Computed values

Within PBEsol, Hf2ZrTi3N6 in C2/m (remark: doubtful: it relaxed to a cell whose proportions differ from the given one's by over 8%) is found to have a formation energy from the elements of -1.88 eV per atom.
omega-Ti (+0.75% uniaxial strain along [0001]) was studied in r2SCAN (remark: without LO-TO splitting), where its maximum zone-center phonon frequency (no LO-TO splitting) equals 233 cm⁻¹.
Rh2PdZn3 in P4/mmm (at 12 GPa) was studied in HSE06 (remark: without LO-TO splitting), where its maximum zone-center phonon frequency (no LO-TO splitting) equals 251 cm⁻¹.
Within r2SCAN, Sr2MgAlIn2 in Cm (+1.5% uniaxial strain along [010]) is found to have a unit-cell parameter a of 11.71 Å, a lattice parameter b of 5.027 Å, a unit-cell edge length c of 8.137 Å, a mass density of 4.335 g/cm³, an average nearest-neighbour interatomic distance of 3.065 Å and a minimum first-shell coordination distance d_min of Sr of 3.426 Å.
Within SevenNet-l3i5 (machine-learned potential), CsScS2 in R-3m (remark: without LO-TO splitting) is found to have a maximum zone-center phonon frequency (no LO-TO splitting) of 297 cm⁻¹.
Within HSEsol, Ba2Cu2In in Immm is found to have a calculated Eg of 0.00 eV.
Within r2SCAN, ordered Mg0.5Zn0.5Se in R-3m (+2% biaxial strain in the (0001) plane) is found to have a mean atomic volume of 20.2 Å^3/atom.
CdB2PbO6 in R-3 was studied in revPBE0 (remark: without LO-TO splitting), where its maximum zone-center phonon frequency (no LO-TO splitting) equals 1230 cm⁻¹.
ZnGa2SeSTe2 in P1 was studied in DD-r2SCANH, where its calculated Eg equals 2.43 eV.
As measured, Ca2SnO4 (Pbam) at ambient pressure has a band gap of 5.05 eV. Within HSE06, Ca2SnO4 in Pbam (at 9 GPa) is found to have a calculated Eg of 4.82 eV.
Within r2SCAN+D3(BJ), Hf3Se5Te in P3m1 is found to have a density of states N(E) averaged over approximately EF ± 0.2 eV of 0.132 states/eV per atom.
Mg2CdTi3Ru3Ir3 in Imm2 was studied in LAK (remark: doubtful: it includes the strain energy of another functional's geometry), where its ΔH_mix relative to MgTiRuIr (F-43m) and CdTiRuIr (F-43m) equals -0.546 meV per atom.
Within r2SCAN, TaMo4 in I4/m (+3.6% biaxial strain in the (001) plane, other dimensions held) is found to have a min. optical phonon freq. at Γ (imag. as negative) of 136.4 cm⁻¹.
Within r2SCAN, ordered Si0.5Ge0.5 in Cm (at 3 GPa) is found to have a min. optical phonon freq. at Γ (imag. as negative) of 96.04 cm⁻¹.
In experiments on unstrained ZnO (zinc blende, F-43m), the band gap is 3.27 eV. Within HSE06, B3 ZnO (+0.8% biaxial strain in the (110) plane) is found to have a calculated Eg of 2.18 eV.
TaSe2H in R3m was studied in SCAN, where its hole effective mass (harmonic mean over directions) equals 0.899 m0.